DFT results

[HSE06] radium calcium oxide RaCaO2 (space group Pnma, #62): calculated least direct gap = 4.07 eV, calculated band gap with spin-orbit coupling = 4.01 eV
[HSE06] InOF (space group Fddd, #70): calculated least direct gap = 3.13 eV, density = 6.58 g/cm³, energy above competing phases = -9 meV/atom; vs experiment: density = 6.6 g/cm³
[HSE06] BiAs2S4 (space group P1, #1): calculated least direct gap = 1.95 eV, calculated band gap with spin-orbit coupling = 1.36 eV
[HSE06] Na2Pb(BO3)2 (space group R-3, #148): calculated least direct gap = 3.86 eV